Task: estimate the BEEF-vdW on rev-vdW-DF2 geometries result for an ordered monolayer of the amine C6H7N (R-NH2 → RNH2*, R = phenyl) on bare Cu(110) (3.72 molecules per nm², 1 per cell) (remark: not checked against measurements).
Answer: substrate workfunction (WF) before SAM deposition 4.66 eV

Task: estimate the hybrid DFT (HSE06) result for a S–Bi defect pair (S_Si–Bi_Si) in diamond cubic silicon in Fd3̄m (total magnetic moment 0 μB for q = +1 and 1 μB for q = 0) (remark: it has rearranged away from the named sites).
Answer: (0/1+) donor level above the valence band 1.04 eV and (0/1+) donor level below the conduction band 0.10 eV

Q: What does ωB97M-V/C-PCM//B3LYP-D4 give for the aqueous-phase hydrolysis of the Sn-O linkage by H₃O⁺ in the Sn(OH)₃-OSn(OH)₃ cluster representing SnO₂ (hydrolysis reaction, 6 additional explicit waters, etchant concentration 1 mol/L) (remark: this method missed its lab check; includes the metal's uptake of water; the metal may hold too few waters; forms with a further bridge, which can be much lower, were left out)?
A: The ΔGRC relative to isolated reactants (T = 25 °C) is -141.5 kJ mol⁻¹, the Gibbs energy of the transition state relative to the separated reactants (Sn-O breaks and 2 H transfers, 25 °C) is -66.0 kJ/mol and the ΔG(separated reactants → product complex) at 25 °C is -111.1 kJ mol⁻¹.

Q: What does DFT (r2SCAN) give for an In atom (bonded to 6 O; 3.70 Å from the defect) at interstitial H (charge -1; as H on metal; nearest metals In at 1.8 Å, In at 1.8 Å, In at 3.2 Å, In at 3.5 Å and In at 3.6 Å) in non-crystalline In-Zn oxide of metal composition In:Zn = 2:1 (remark: such values missed their lab check, which had only other elements; a learned potential made the glass; usually not the lowest form at this charge; includes a lasting rearrangement of the glass)?
A: The C_Q (e²qQ/h) of ¹¹⁵In is -103 MHz and the EFG asymmetry parameter η is 0.41.

Q: What does binary-encounter-Bethe (BEB) theory on G0W0 levels//ωB97X-D3(BJ) give for gaseous SiH3(dmae) (name: (2-dimethylaminoethoxy)silane) (remark: not checked against measurements)?
A: The total ionisation cross section σ_ion for 10 eV electrons is 0.127 Å², the total ionisation cross section σ_ion for 12 eV electrons is 0.648 Å², the total ionisation cross section σ_ion for 15 eV electrons is 2.44 Å², the total ionisation cross section σ_ion for 20 eV electrons is 6.75 Å², the total ionisation cross section σ_ion for 30 eV electrons is 13.3 Å² and the total ionisation cross section σ_ion for 50 eV electrons is 18.6 Å².

Q: What does DFT (r2SCAN) give for C_O + H near the interface of amorphous Al₂O₃ on amorphous InGaZnO₄ (2.8 angstroms inside the InGaZnO₄ (amorphous) from interface 1) (remark: one site in one model; a metastable level in HSE06; the glass itself may hold the carrier; includes a wider rearrangement of the stack; an unsure charge correction; its depth differs with its charge; the same calculation in HSE06 missed its lab check)?
A: The E(+4/+3) − EV, with EV of amorphous InGaZnO₄ is 0.98 eV.

Q: What does RPBE + harmonic transition-state theory on rescaled rev-vdW-DF2 geometries and vibrations give for N in-diffusion at the Mo/Si-terminated tetragonal MoSi₂(110) surface (9.3 N/nm² adlayer (5/cell), weakest-bound atom, subsurface ≤ 2.15 Å deep → 2.15–4.3 Å deep, most stable site of each range, rest on the surface) (remark: not checked against measurements; the layer reconstructs the surface, and other reconstructions may be lower; a whole plane shifted sideways, so it may depend on the slab's size)?
A: The decadic logarithm of the 200 °C rate coefficient in s⁻¹ is -23.7, the decadic logarithm of the 300 °C rate coefficient in s⁻¹ is -17.3 and the decadic logarithm of the 400 °C rate coefficient in s⁻¹ is -12.8.

Q: What does PBEsol ΔSCF on HSE06 geometries give for a Si atom (bonded to 3 O at 1.63 to 1.64 Å and 1 N at 1.70 Å; bonded to the added N; 5.7 Å into the amorphous SiO2 from the other interface) at an O vacancy with added NH (charge 0; 6.3 Å into the amorphous SiO2 from the interface) in a stack of a-SiO₂ on a-InGaZnO₄ (model 2) (remark: atoms' shifts narrowly missed their lab check; one small model of the interface; the frozen core made Si's shifts 12% too large in test molecules)?
A: The Si 2p core-level shift relative to the same atom in the defect-free structure is -0.37 eV, the Si 2p core-level shift in the initial-state approximation, with respect to the same atom in the absence of the defect is -0.26 eV and the ΔEB^final(Si 2p), screening term only, vs. the same atom without the defect is -0.11 eV.

Task: estimate the RPBE on r2SCAN geometries result for substitutional Sb on the Ta site in amorphous TaC (mean value over the sites sampled) (remark: not checked against measurements; a learned potential made the glass; other atoms move most in some hops; sites were chosen for an easy hop of the host's atom).
Answer: migration barrier into a neighboring Ta vacancy 0.84 eV and vacancy-hop activation energy relative to Ta self-diffusion (migration barrier difference minus binding energy) -1.27 eV

Task: estimate the B2GP-PLYP-D3(BJ)//ωB97X-D3(BJ) result for the gas-phase ion-pair formation e⁻ + Ti(vinyl)(NMe2)3 → Ti(vinyl)(NMe2)2⁺ + NMe2⁻ + e⁻ (remark: not checked against measurements).
Answer: thermodynamic threshold energy at 0 K 8.72 eV

Task: estimate the HSE06 on r2SCAN+rVV10 geometries result for polar orthorhombic ZrO₂ (space group Pca2₁) ((011) film, biaxial strain ε = +1%, uniform switching, oxygen passing through the cation planes via the Pbcm structure) (remark: not checked against measurements).
Answer: polarization switching barrier 166.0 meV per formula unit

Task: estimate the optB88-vdW//rev-vdW-DF2 result for transfer of the cyclo-CH₂CHCHCHCHCH ligand from the Rh adatom of Rh(cyclo-CH₂CHCHCHCHCH)* to the Rh(100) surface (remark: this method puts whole depositions too far uphill; a bond is so stretched that an adsorbate may be little more than its pieces).
Answer: ΔE_rxn (species adsorbed separately) -0.21 eV